Computed values

Task: estimate the rev-vdW-DF2 result for the reaction Ru(dmbd)(CO)3(g) + 3 CH3OH(g) → Ru(s) + dmbd(g) + 3/2 CO2(g) + 3 HCHO(g) + 3/2 CH4(g) (dmbd: 2,3-dimethylbutadiene) (remark: this method missed its lab check, putting depositions too far uphill).
Answer: reaction energy (electronic) 1.07 eV, ΔG_rxn (200 °C, each gas at 1 bar) -1.11 eV, ΔG_rxn (300 °C, each gas at 1 bar) -1.49 eV and ΔG_rxn (400 °C, each gas at 1 bar) -1.87 eV